[HSE06] C8H12N12 (P2_1/c, #14): calculated min. direct gap = 3.24 eV, calculated band gap including spin-orbit coupling = 3.24 eV